Simulation summary

Task: estimate the transition-state theory on PBE0-D3(BJ) on r2SCAN+rVV10 geometries result for one triplet O2 molecule in amorphous GeO2 (remark: not checked against measurements; a learned potential made the glass; the search can miss sites where the gas takes an electron or reacts; uncertain by an order of magnitude or more; a real film may be far more permeable; in some cells the barrier is only a lower bound for its path).
Answer: log10 of the permeability in mol/(m s Pa) (dilute gas, 25 °C, median over 5 cells) -26.6, log10 of the permeability in mol/(m s Pa) (dilute gas, 200 °C, median over 5 cells) -22.4 and log10 of the permeability in mol/(m s Pa) (dilute gas, 400 °C, median over 5 cells) -20.2

Q: What does transition-state theory on r2SCAN+rVV10 give for one triplet O2 molecule in non-crystalline La$_2$Si$_2$O$_7$ (at one cell's bottleneck, in a ring of 2 La, 2 Si and 4 O atoms, centred 2 Å from the nearest atom of the undisturbed glass, closest contact O to O 2.37 Å) (remark: not checked against measurements; a learned potential made the glass; bonds of the glass change; the search can miss sites where the gas takes an electron or reacts; a lower path may be missing; uncertain by an order of magnitude or more; a real film may be far more permeable)?
A: The log10 of the permeability in mol/(m s Pa) (that cell's, dilute gas, 25 °C) is -46.5, the log10 of the permeability in mol/(m s Pa) (that cell's, dilute gas, 200 °C) is -35.2, the log10 of the permeability in mol/(m s Pa) (that cell's, dilute gas, 400 °C) is -29.4 and the log10 of the permeability in mol/(m s Pa) (that cell's, dilute gas, 900 °C) is -23.4.

Task: estimate the transition-state theory on rev-vdW-DF2 on r2SCAN+rVV10 geometries result for one Ar atom in non-crystalline TiSi$_2$O$_6$ (remark: not checked against measurements; a learned potential made the glass; uncertain by an order of magnitude or more; a real film may be far more permeable).
Answer: log10 of the permeability in mol/(m s Pa) (dilute gas, 25 °C, median over 5 cells) -38.5, log10 of the permeability in mol/(m s Pa) (dilute gas, 200 °C, median over 5 cells) -29.5, log10 of the permeability in mol/(m s Pa) (dilute gas, 400 °C, median over 5 cells) -25.0 and log10 of the permeability in mol/(m s Pa) (dilute gas, 900 °C, median over 5 cells) -20.4

Q: What does transition-state theory on r2SCAN on r2SCAN+rVV10 geometries give for one NH3 molecule in non-crystalline GeSe$_2$ (remark: not checked against measurements; a learned potential made the glass; uncertain by an order of magnitude or more; a real film may be far more permeable; in some cells a lower path may be missing, or the top is approximate, as no saddle converged, or one of the path's saddles is unconfirmed, so the barrier may be too low)?
A: The log10 of the permeability in mol/(m s Pa) (dilute gas, 200 °C, median over 5 cells) is -20.6 and the log10 of the permeability in mol/(m s Pa) (dilute gas, 400 °C, median over 5 cells) is -18.9.

Task: estimate the transition-state theory on r2SCAN+rVV10 result for one He atom in non-crystalline Sc$_2$O$_3$ (at one cell's bottleneck, in a ring of 3 Sc and 3 O atoms, centred 1.82 Å from the nearest atom of the undisturbed glass, closest contact He to Sc 1.92 Å) (remark: not checked against measurements; a learned potential made the glass; uncertain by an order of magnitude or more; a real film may be far more permeable).
Answer: log10 of the permeability in mol/(m s Pa) (that cell's, dilute gas, 25 °C) -43.0, log10 of the permeability in mol/(m s Pa) (that cell's, dilute gas, 200 °C) -32.1 and log10 of the permeability in mol/(m s Pa) (that cell's, dilute gas, 400 °C) -26.6

Q: What does transition-state theory on r2SCAN+rVV10 give for one Xe atom in amorphous SiBCN with 8% H (modelled as Si28B24N54C8H10) (remark: not checked against measurements; the glass is a bond-switching model; uncertain by an order of magnitude or more; a real film may be far more permeable; in some cells what the saddle joins is unconfirmed, or a structure isn't fully relaxed, or the barrier is only a lower bound for its path, or one of the path's saddles is unconfirmed, so the barrier may be too low)?
A: The log10 of the permeability in mol/(m s Pa) (dilute gas, 25 °C, median over 5 cells) is -71.2, the log10 of the permeability in mol/(m s Pa) (dilute gas, 200 °C, median over 5 cells) is -50.2 and the log10 of the permeability in mol/(m s Pa) (dilute gas, 400 °C, median over 5 cells) is -39.6.

Task: estimate the transition-state theory on r2SCAN+rVV10 result for one Ar atom in non-crystalline Y$_2$O$_3$ (at one supercell's bottleneck, with a closest Ar–O contact of 2.68 Å and its centre 1.69 Å from the nearest atom of the empty host) (remark: not checked against measurements; a learned potential made the glass; bonds of the glass change; what the saddle joins is unconfirmed; a lower path may be missing; the top is approximate, as no saddle converged; uncertain by an order of magnitude or more; a real film may be far more permeable).
Answer: log10 of the permeability in mol/(m s Pa) (that cell's, dilute gas, 25 °C) -80.3, log10 of the permeability in mol/(m s Pa) (that cell's, dilute gas, 200 °C) -55.9 and log10 of the permeability in mol/(m s Pa) (that cell's, dilute gas, 400 °C) -43.6